Computed values

| Crystal | System | Theory | Remark | Result |
|---|---|---|---|---|
| clean Si(001)-2×1 | band of the scissor of AsH2 bonded to Si (one mode per cell) at the reacting site after the step AsH3(g) → AsH2* + H* (at neighbouring atoms of two dimers in one row (bare Si and bare Ge)), 2.4 nm² cell | PBEsol | not checked against measurements; the product may have lower forms | infrared band strength per cell for out-of-plane polarisation 0.1 km/mol |
| SiO₂ (amorphous, surface OH: 4.1 nm⁻²) | band of the symmetric Si-C stretch of CH3 bonded to Si (mixed with the motion of the slab's own bonds; one mode per cell) at the reacting site after the step O-H* + SiMe3(OEt) → O-SiMe3* + EtOH, lateral cell size 1.5 nm² | PBEsol | not checked against measurements; one small patch, and a learned potential made the glass; the product may have lower forms; less sure, as it couples to atoms that were held; rough, from few k-points | IIR per cell (in-plane, x + y) 11 km/mol |